Calculated properties

Crystal  Symmetry  Case  Functional  Result
orthorhombic AlWO4  Cmmm  (001) biaxial strain, ε = +0.75%  HSE06  calculated band gap 0.0 eV
In3Al2PSb4  C2  +3% biaxial strain in the (001) plane, other dimensions held  HSE06  average nearest-neighbor distance ⟨dNN⟩ 2.640 Å; shortest Sb nearest-neighbour distance 2.719 Å; maximum distance from Sb to its first-shell neighbors 2.896 Å